First-principles data

GGA-PBEsol run on monoclinic Pd₃Cu₇ (space group C2/m), (100) facet, 12.9 Å thick film finished: DOS near EF (about ±0.2 eV) = 0.314 states/eV per atom
r²SCAN run on Sr2Mg6Zn3 (space group P-62m), (10-10) surface, 7.4 Å film finished: DOS near EF (about ±0.2 eV) = 0.786 states/eV per atom
HSE run on Ca2Zn3 (space group Immm), (100) surface, 6.6 Å film finished: DOS near EF (about ±0.2 eV) = 0.507 states/eV per atom
r²SCAN run on tetragonal MnCo₃ (space group I4/mmm), (100) facet, 5.2 Å thick film finished: DOS near EF (about ±0.2 eV) = 0.760 states/eV per atom, spin polarisation near the Fermi level = -57.45 %, highest spin moment of any atom = 3.860 Bohr magnetons
HSE run on Mo2RuNi (space group I4/mmm), (100) surface, 5.7 Å film finished: DOS near EF (about ±0.2 eV) = 0.700 states/eV per atom
DFT-LDA run on CaCu2Al2 (space group I4/mmm), (100) surface, 6.2 Å film (remark: doubtful) finished: DOS near EF (about ±0.2 eV) = 0.569 states/eV per atom
r²SCAN+D3(BJ) run on Hf2TiTe6 (space group C2/m), sheet, 1 layer finished: DOS near EF (about ±0.2 eV) = 0.290 states/eV per atom
DFT-LDA run on monoclinic RhMnSe₄ (space group P2/m), 2D sheet, 1-layer slab finished: DOS near EF (about ±0.2 eV) = 0.574 states/eV per atom, spin polarisation near the Fermi level = -6.08 %, highest spin moment of any atom = 2.837 Bohr magnetons
HSE run on orthorhombic Ni₃Cu₂Ga (space group Cmmm), (100) facet, 5.5 Å thick film (remark: doubtful) finished: DOS near EF (about ±0.2 eV) = 0.373 states/eV per atom
r²SCAN run on hexagonal Cu₅Al (space group P-62m), (10-10) facet, 11.5 Å thick film finished: DOS near EF (about ±0.2 eV) = 0.359 states/eV per atom
GGA-PBEsol run on tetragonal NbPdZn₂ (space group P4/mmm), (110) facet, 4.1 Å thick film (remark: doubtful) finished: DOS near EF (about ±0.2 eV) = 0.681 states/eV per atom
r²SCAN+rVV10 run on MnPtCu2 (space group I4/mmm), (100) surface, 7.4 Å film finished: DOS near EF (about ±0.2 eV) = 0.347 states/eV per atom, spin polarisation near the Fermi level = -25.62 %, highest spin moment of any atom = 4.359 Bohr magnetons
r²SCAN run on tetragonal Cu₃In (space group I4/mmm), (100) facet, 7.6 Å thick film finished: DOS near EF (about ±0.2 eV) = 0.345 states/eV per atom
HSE run on tetragonal Ni₄Cu₃Al (space group I4/mmm), (100) facet, 3.6 Å thick film finished: DOS near EF (about ±0.2 eV) = 0.340 states/eV per atom
DFT-LDA run on rhombohedral tin carbide (SnC) (space group R-3m) finished: DOS near EF (about ±0.2 eV) = 0.101 states/eV per atom
HSE run on Ru3PtAl4 (space group R-3m), (11-20) surface, 6.3 Å film finished: DOS near EF (about ±0.2 eV) = 0.358 states/eV per atom
GGA-PBEsol run on Ni2AuSn2 (space group P3m1), (11-20) surface, 8.5 Å film finished: DOS near EF (about ±0.2 eV) = 0.595 states/eV per atom
N12 run on orthorhombic BaCo₂Ga₅ (space group Immm), (010) facet, 6.9 Å thick film (remark: doubtful) finished: DOS near EF (about ±0.2 eV) = 0.576 states/eV per atom
r²SCAN+rVV10 run on tetragonal NiAu₄Ag (space group P4/mmm) finished: DOS near EF (about ±0.2 eV) = 0.439 states/eV per atom
HSE run on tetragonal CaAu₄Cd₂ (space group I4/mmm) finished: DOS near EF (about ±0.2 eV) = 0.237 states/eV per atom
HSE run on tetragonal IrPt₄Pd₃ (space group I4/mmm) finished: DOS near EF (about ±0.2 eV) = 1.061 states/eV per atom
HSE run on trigonal Hf₂Ni₄ZnGa (space group P-3m1), (11-20) facet, 10.1 Å thick film finished: DOS near EF (about ±0.2 eV) = 0.451 states/eV per atom
HSE run on Sc4AgIn2Ga (space group R-3m), (10-10) surface, 7.0 Å film finished: DOS near EF (about ±0.2 eV) = 0.464 states/eV per atom
rev-vdW-DF2 run on Fe₂Pd₆Ag, thin film exposing the (001) face, thickness: approx. 8 Å, indexing: ordered cell, substitution: Ni for outermost Fe finished: DOS near EF (about ±0.2 eV) = 1.446 states/eV per atom, spin polarisation near the Fermi level = -55.65 %, highest spin moment of any atom = 0.976 Bohr magnetons
HSE run on tetragonal CaIr₂In₇ (space group I4/mmm), (100) facet, 6.8 Å thick film (remark: doubtful) finished: DOS near EF (about ±0.2 eV) = 0.515 states/eV per atom
HSE run on MgY₂Se₃, thin film exposing the (001) face, thickness: approx. 9 Å, indexing: ordered cell, substitution: Sc for outermost Y finished: DOS near EF (about ±0.2 eV) = 0.463 states/eV per atom
r²SCAN+rVV10 run on SrCaNb2O6 (space group I-42m), (100) surface, 8.4 Å film finished: DOS near EF (about ±0.2 eV) = 0.408 states/eV per atom
r²SCAN+rVV10 run on Ti2RuSi2 (space group P4/mbm), (100) surface, 12.3 Å film finished: DOS near EF (about ±0.2 eV) = 0.637 states/eV per atom
r²SCAN+rVV10 run on 1T'-tungsten telluride (space group P2₁/m), 2D sheet, 2 monolayers finished: DOS near EF (about ±0.2 eV) = 0.147 states/eV per atom
HSE run on MnCoPtGa, thin film exposing the (110) face, thickness ≈ 8 Å finished: DOS near EF (about ±0.2 eV) = 0.282 states/eV per atom, spin polarisation near the Fermi level = -9.51 %, highest spin moment of any atom = 4.291 Bohr magnetons
GGA-PBEsol run on monoclinic Cu₂In₂Sb (space group C2/m), (100) facet, 12.9 Å thick film finished: DOS near EF (about ±0.2 eV) = 0.459 states/eV per atom
r²SCAN run on tetragonal YMn₂B₂ (space group I4/mmm), (100) facet, 5.1 Å thick film (remark: doubtful) finished: DOS near EF (about ±0.2 eV) = 0.695 states/eV per atom, spin polarisation near the Fermi level = -27.76 %, highest spin moment of any atom = 3.472 Bohr magnetons